Calculated properties

We ran PBEsol on Ta2TiGe (Cmcm, orthorhombic) and found that its Debye temperature from elastic constants is 285.5 K.